Computed values

gamma-InSe [R3m], Si on Se's site, on the 3a site with 3 In neighbours at a mean 2.65 Å, with the pure elements as reservoirs
functional: HSE
remark: not checked against measurements
energetically most favorable charge state, Fermi level halfway between VBM and CBM: 0.00 e

hexagonal Re [P63/mmc, #194], free-standing (0001) nanofilm (thickness 1.78 nm), 8-atomic-layer-thick film
functional: r²SCAN
remark: this method missed its lab check on elements' work functions
work function: 4.94 eV

amorphous SiO2 with one OH group to six Si (modelled as Si36O75H6), reaction Si-OH + CH3OH → Si-OCH3 + H2O of one molecule with one Si-OH bond, at one 1.61 Å bond picked for a low transition state, with the attacked Si bonded to 4 O, and the leaving O to 1 H and 1 Si at an angle of 121° to the bond
functional: PBE0-D3(BJ) on r²SCAN+rVV10 geometries
remark: the glass is a bond-switching model
calculated zone-center band gap of the bare supercell before adding the molecule: 8.32 eV
calculated supercell band gap at Γ with the unreacted molecule nearby: 6.78 eV
calculated Γ-point band gap of the product supercell: 7.56 eV

ordered Hf0.5Zr0.5O2 [Pc, #7], Sr incorporated on the Hf sublattice neighboring Y incorporated on the Hf sublattice, polar orthorhombic phase, Hf and Zr in alternate (001) planes, charge 0, spin 1/2, about C1 symmetry, nucleus: Zr with 7 O at 2.08 to 2.30 Å, 2.11 Å from the atom with the most spin
functional: DD-PBE0 on HSE06 geometries
remark: a lower, rearranged state exists
quadrupole interaction constant eQV_zz/h for zirconium-91: -32.6 MHz
Voronoi atomic spin population ρ: -0.012 electrons

a perfect crystal of C11b MoSi2, pulled normal to (101) at 0 K with the lateral lattice held and no shear, in its smallest cell, which allows no slip
functional: r²SCAN
mean lateral stress at the peak normal stress (tension positive): 13.1 GPa

regular O atom near the interface of amorphous SiO2 on rutile SnO2(101), 1.9 Å into the amorphous SiO2 from interface 1, total charge +1, reaction: O-H → H on another O, sought towards the channel's middle
functional: r²SCAN + transition-state theory with a kT/h prefactor
remark: one path at one site in one model; a route with other bond changes is lower; not checked against measurements
lg(kf/s⁻¹), ZPE-corrected, at 125 °C: 0.8
lg(kf/s⁻¹), ZPE-corrected, at 400 °C: 6.0
log10 kr (s⁻¹, ZPE-corrected, T = 125 °C): 10.6
log10 kr (s⁻¹, ZPE-corrected, T = 400 °C): 11.8

cubic Ni3 Si1 [Pm-3m, #221], vacancy-assisted In migration, from substitutional In on the Ni sublattice plus an Ni vacancy, the most stable pair having In on an Si site
functional: r²SCAN
QTAIM (Bader) net atomic charge of In at the saddle point: 0.50 e
In magnetic moment at the saddle point: 0 μ_B
defect relaxation volume in the saddle-point configuration: 9.2 Å3
closest In-Ni contact in the saddle-point configuration: 2.48 Å
closest In-Si contact in the saddle-point configuration: 2.68 Å

O2 on fluorinated wurtzite ZnO(0001) (5.6 bridging F/nm²), intact molecule, surface coverage 0.92 nm^-2
functional: r²SCAN+rVV10
remark: the slab has an unscreened polarization field
shortest O(adsorbate)-Zn(surface) bond length: 2.57 Å
largest change in O-O bond length on adsorption: 0.003 Å

(001)Ge/GeO2 structure, O atom (bonded to 2 Ge at 1.74 to 1.80 Å with an angle of 167°; 1.8 Å from the defect's centre; 0.5 Å into the Ge from the interface) at a Ge dangling bond (backed by two Ge and one O) (charge -1; 0.3 Å into the Ge from the interface) in a stack
functional: PBEsol ΔSCF on HSE06 geometries
remark: atoms' shifts narrowly missed their lab check; one small model of the interface
ΔBE (O 1s, same atom, with defect minus without): -0.65 eV
initial-state contribution to the O 1s core-level shift relative to the same atom without the defect: -0.51 eV
final-state term of ΔEB(O 1s) relative to the same atom in the defect-free model: -0.14 eV

α-Al2O3 [R-3c, #167], Cl incorporated on the O sublattice neighboring N incorporated on the O sublattice, charge +1, spin 1/2, about C1 symmetry, nucleus: Al with 4 O at 1.75 to 2.13 Å, 1 N at 2.02 Å and 1 Cl at 2.15 Å, 2.02 Å from the atom with the most spin
functional: PBEsol on HSE06 geometries
²⁷Al quadrupolar coupling constant: 7.71 MHz
Voronoi atomic spin population ρ: 0.009 electrons

Al1 N1, Cr incorporated on the Al sublattice, charge q = 0, 2S = 3, n_def = 1×10²⁰ cm⁻³, direction-averaged
functional: PBEsol (partly with r²SCAN force constants) + T-matrix and Boltzmann transport
remark: the same calculation in r2SCAN missed its lab check; leaves out scattering by the defect's spin or reorientation; from a small supercell, whose images affect the defect strongly; the force constants are rough; sensitive to a small gap between the defect's levels
κ_lat at 300 K with the defects modeled as pure mass disorder: 221 W/(m·K)
lattice thermal conductivity at 300 K with defect scattering from force-constant changes only: 140 W/(m·K)

hexagonal Si3 Ti5 [P63/mcm, #193], solute In atoms, Δμi ≤ 0 and vacancy E_f ≥ 0 as the only bounds on the rich limits, no limits from other compounds
functional: optB86b-vdW on r²SCAN geometries
remark: not checked against measurements; this route is in doubt
equilibrium interstitial diffusion activation energy Q in the Ti-rich limit, measured from its lowest-energy site: 3.68 eV
equilibrium interstitial diffusion activation energy Q in the Si-rich limit, measured from its lowest-energy site: 3.29 eV

hydroxylated m-HfO2 (001) with bridging OH at 7.6 per nm², recoil ejection of H from the surface, PKA: outermost H with 1 H–O bond to the surface, direction: outward normal, cell: 1.06 nm², temperature: 0 K
functional: HSE06 on r²SCAN geometries
remark: not checked against measurements
unrelaxed removal energy of neutral H (all atoms fixed): 5.18 eV

(0001) face of α-quartz (SiO2), originally adsorbate-free and capped by Si-O-Si bridges, with 2.8 × 10¹⁴ O atoms/cm² each replaced by 2 Cl, 1.44 nm² slab cell
functional: r²SCAN+rVV10
remark: a rebuilt layer, which a real surface needn't reach
ΔE_vac vs. the unmodified surface (referenced to the potential deep in the slab): 0.02 eV

amorphous In-Zn oxide (In:Zn = 1:3), In atom (bonded to 6 O; 3.90 Å from the defect) at an O vacancy (charge +2; the missing O was bonded to 1 In and 4 Zn; nearest metals Zn at 2.0 Å, Zn at 2.1 Å, Zn at 2.3 Å, In at 2.4 Å and Zn at 3.0 Å)
functional: r²SCAN
remark: not checked against measurements; a learned potential made the glass; includes a lasting rearrangement of the glass; without the cell's charged background, about 0.2 eV higher per unit of positive charge; with the core hole its sign may differ
initial-state In 1s core-level shift (CLS) from the mean In binding energy in the defect-free film: -0.06 eV
initial-state In 1s core-level binding energy shift relative to the same atom in the defect-free structure: 0.16 eV

non-crystalline In-Ga oxide of metal composition In:Ga = 2:1, O atom (bonded to 4 In; 3.61 Å from the defect) at interstitial H (charge +1; as a hydroxyl; nearest metals Ga at 2.4 Å, Ga at 2.4 Å, Ga at 2.4 Å, In at 2.8 Å and In at 2.9 Å)
functional: LAK on r²SCAN geometries
remark: such values missed their lab check; a learned potential made the glass; the sign means little, as η is near 1
C_Q(¹⁷O): 1.98 MHz